Simulation summary

- IrGa3 (space group No. 63): r2SCAN minimum iridium–gallium bond distance d_min 2.52 Å, Ga–Ga nearest-neighbor distance 2.57 Å
- InHfSbO6 (space group No. 163): r2SCAN hole effective mass m_h* in the (001) plane 12 m₀, m_h* along c 2.1 m₀